## La2CoAgGa (P2_1/m)
DFT-r2SCAN results
mean atomic spin moment of cobalt including its induced spin density: 0.80 μB

## Ba3Au3Ga2 (Cmcm)
DFT-r2SCAN results
ε″ (interband, 0.5 eV): 61
ε″ (interband, 0.75 eV): 43
ε″ (interband, 1 eV): 31
ε″ (interband, 1.25 eV): 23
ε″ (interband, 1.5 eV): 17
ε″ (interband, 2 eV): 14

## BaGeV2O8 (C2/m)
r2SCAN+SOC results
valence-band spin splitting: 0.00 meV
α (VB spin splitting): 0.00 eV Å
conduction-band spin splitting: 0.00 meV
k-linear conduction-band spin-splitting coefficient: 0.00 eV Å

## SrMoO4 (P21/c)
DFT-r2SCAN results
4d-projected electron count per Mo site in the occupied bands: 3.4
VBM-referenced center of mass of the occupied Mo 4d partial DOS: -3.35 eV
2p-projected electron count per O site in the occupied bands: 4.8
VBM-referenced center of mass of the occupied O 2p partial DOS: -1.61 eV

## Ba2AlSi (P2_1/m)
DFT-r2SCAN results
g(EF): 0.40 per eV per atom

## YPtGe (P-6m2)
DFT-r2SCAN results
ρλ product along the least favorable axis: 21.8 ×10⁻¹⁶ Ω m²

## Li2C2O2N8·4H2O (P-1)
DFT-HSE06 results
calculated band-gap energy: 4.43 eV

## Y2NbMnSi2 (P-4m2)
DFT-r2SCAN results
plasma frequency: 2.20 eV
root-mean-square Fermi velocity: 2.82 ×10⁵ m/s
bulk resistivity × electron mean free path: 30.4 ×10⁻¹⁶ Ω m²
minimum plasma energy ħω_p: 2.14 eV
maximum Drude plasma frequency: 2.32 eV
product of bulk resistivity and mean free path (ρ0λ) along the optimal axis: 29.9 ×10⁻¹⁶ Ω m²

## LiCaAl3N4 (I4_1/a)
DFT-r2SCAN results
modulus of hydrostatic compression: 131 GPa

## Cs2Th(AsO4)2 (I4_1/amd)
DFT-r2SCAN results
rate of change of the band gap with pressure: 35.6 meV/GPa
calculated band-gap deformation potential dE_g/d ln V: -2.47 eV
modulus of hydrostatic compression: 69.6 GPa

## FeCoNi3 (Cmcm)
DFT-r2SCAN results
ρλ product along the least favorable axis: 9.81 ×10⁻¹⁶ Ω m²
current spin polarization: 72 %

## Y6IrGe2 (P-62m)
DFT-r2SCAN results
average volume per atom: 25.4 Å³/atom